DFT results

reduced-density amorphous InGaZnO$_4$ (ρ = 5.53 g cm⁻³), O atom (bonded to 1 In, 1 Ga and 2 Zn at 1.84 to 2.18 Å), defect-free, quenched sample 6 by HSE06 on r2SCAN geometries (remark: such values missed their lab check; a learned potential made the glass) => quadrupole coupling C_Q of ¹⁷O -3.32 MHz